Formula	Space group	Functional	Result
BaTaO₂N	P4/mmm	r2SCAN, harmonic	softest optical mode frequency at the Γ point (r2SCAN, negative for an unstable mode) -311 cm-1; frequency of the top phonon branch at Γ at the r2SCAN level, ignoring LO-TO splitting 523 cm-1; r2SCAN minimum phonon frequency ω_min over cell-doubling modes (< 0 if imaginary) -244 cm-1; wavenumber of the largest imaginary mode at the r²SCAN level (written as negative, 0 if absent) -311 cm-1; highest frequency in the r²SCAN phonon dispersion 884 cm-1
B2 ScCo	-	r2SCAN, harmonic	softest optical mode frequency at the Γ point (r2SCAN, negative for an unstable mode) 220 cm-1; frequency of the top phonon branch at Γ at the r2SCAN level, ignoring LO-TO splitting 229 cm-1; r2SCAN minimum phonon frequency ω_min over cell-doubling modes (< 0 if imaginary) 143 cm-1; wavenumber of the largest imaginary mode at the r²SCAN level (written as negative, 0 if absent) 0 cm-1; highest frequency in the r²SCAN phonon dispersion 314 cm-1; mean vibrational frequency from the r²SCAN functional 193 cm-1
Cu3Sn	P63/mmc	r2SCAN, harmonic	softest optical mode frequency at the Γ point (r2SCAN, negative for an unstable mode) 87 cm-1; frequency of the top phonon branch at Γ at the r2SCAN level, ignoring LO-TO splitting 221 cm-1; r2SCAN minimum phonon frequency ω_min over cell-doubling modes (< 0 if imaginary) 44 cm-1; wavenumber of the largest imaginary mode at the r²SCAN level (written as negative, 0 if absent) 0 cm-1; highest frequency in the r²SCAN phonon dispersion 221 cm-1; mean vibrational frequency from the r²SCAN functional 133 cm-1
HfSi₂O₆	C2/c	r2SCAN, harmonic	softest optical mode frequency at the Γ point (r2SCAN, negative for an unstable mode) 95 cm-1; frequency of the top phonon branch at Γ at the r2SCAN level, ignoring LO-TO splitting 1114 cm-1; r2SCAN minimum phonon frequency ω_min over cell-doubling modes (< 0 if imaginary) 46 cm-1; wavenumber of the largest imaginary mode at the r²SCAN level (written as negative, 0 if absent) 0 cm-1; highest frequency in the r²SCAN phonon dispersion 1195 cm-1; mean vibrational frequency from the r²SCAN functional 498 cm-1
DyPt2Ge2	I4/mmm	r2SCAN, harmonic	softest optical mode frequency at the Γ point (r2SCAN, negative for an unstable mode) -45 cm-1; frequency of the top phonon branch at Γ at the r2SCAN level, ignoring LO-TO splitting 274 cm-1; r2SCAN minimum phonon frequency ω_min over cell-doubling modes (< 0 if imaginary) -67 cm-1; wavenumber of the largest imaginary mode at the r²SCAN level (written as negative, 0 if absent) -67 cm-1; highest frequency in the r²SCAN phonon dispersion 274 cm-1
Hf₂GeN	P6₃/mmc	r2SCAN, harmonic	softest optical mode frequency at the Γ point (r2SCAN, negative for an unstable mode) 63 cm-1; frequency of the top phonon branch at Γ at the r2SCAN level, ignoring LO-TO splitting 526 cm-1; r2SCAN minimum phonon frequency ω_min over cell-doubling modes (< 0 if imaginary) 40 cm-1; wavenumber of the largest imaginary mode at the r²SCAN level (written as negative, 0 if absent) 0 cm-1; highest frequency in the r²SCAN phonon dispersion 528 cm-1; mean vibrational frequency from the r²SCAN functional 227 cm-1
Pd₄Cu₃Si	I4/mmm	r2SCAN, harmonic	softest optical mode frequency at the Γ point (r2SCAN, negative for an unstable mode) 87 cm-1; frequency of the top phonon branch at Γ at the r2SCAN level, ignoring LO-TO splitting 250 cm-1; r2SCAN minimum phonon frequency ω_min over cell-doubling modes (< 0 if imaginary) 47 cm-1; wavenumber of the largest imaginary mode at the r²SCAN level (written as negative, 0 if absent) 0 cm-1; highest frequency in the r²SCAN phonon dispersion 271 cm-1; mean vibrational frequency from the r²SCAN functional 163 cm-1
cubic SrTaO₃	-	r2SCAN, harmonic	softest optical mode frequency at the Γ point (r2SCAN, negative for an unstable mode) 95 cm-1; frequency of the top phonon branch at Γ at the r2SCAN level, ignoring LO-TO splitting 633 cm-1; r2SCAN minimum phonon frequency ω_min over cell-doubling modes (< 0 if imaginary) -74 cm-1; wavenumber of the largest imaginary mode at the r²SCAN level (written as negative, 0 if absent) -74 cm-1; highest frequency in the r²SCAN phonon dispersion 781 cm-1